DFT results

crystal, space group, theory, incompressibility [GPa]
intermetallic Y4CoCuPd, P2/m, SevenNet-l3i5 (machine-learned potential), 58